With r²SCAN, we obtain for Sr2AuZn in P21/m an elastic constant (C46) of -1.3 GPa.

Calculations on ScMg5Ga6 in Immm with r²SCAN yield an elastic constant (C11) of 107 GPa, an elastic constant (C12) of 46.8 GPa, an elastic constant (C13) of 21.5 GPa, an elastic constant (C22) of 97.4 GPa, an elastic constant (C23) of 50.8 GPa and an elastic constant (C33) of 103 GPa.

Calculations on Eu2Os3B5 in C2 with r²SCAN yield an elastic constant (C44) of 118 GPa, an elastic constant (C55) of 34.5 GPa, an elastic constant (C66) of 44.7 GPa, an elastic constant (C15) of -17.2 GPa, an elastic constant (C25) of -11.9 GPa and an elastic constant (C35) of -21.7 GPa.

With r²SCAN, we obtain for Ca2In3 in Fdd2 an elastic constant (C11) of 66.9 GPa, an elastic constant (C12) of 32.2 GPa, an elastic constant (C13) of 21.4 GPa, an elastic constant (C22) of 60.7 GPa, an elastic constant (C23) of 27.1 GPa and an elastic constant (C33) of 71.7 GPa.

Calculations on La4Au in I4/m with r²SCAN yield an elastic constant (C16) of 4.3 GPa.

Calculations on Sc2IrPt3Ge4 in P-4m2 with r²SCAN yield an elastic constant (C11) of 198 GPa, an elastic constant (C12) of 134 GPa, an elastic constant (C13) of 131 GPa, an elastic constant (C33) of 253 GPa, an elastic constant (C44) of 29.0 GPa and an elastic constant (C66) of 86.6 GPa.

Calculations on Ga(NO2)(NO3)4 in C2 with r2SCAN+rVV10 yield an elastic constant (C44) of 7.1 GPa, an elastic constant (C55) of 9.5 GPa, an elastic constant (C66) of 7.8 GPa, an elastic constant (C15) of -1.7 GPa, an elastic constant (C25) of 2.7 GPa and an elastic constant (C35) of -1.3 GPa.

With r2SCAN+rVV10, we obtain for C14H18Cl4MoN2 in C2/m an elastic constant (C11) of 29.0 GPa, an elastic constant (C12) of 12.3 GPa, an elastic constant (C13) of 10.3 GPa, an elastic constant (C22) of 17.8 GPa, an elastic constant (C23) of 5.5 GPa and an elastic constant (C33) of 27.0 GPa.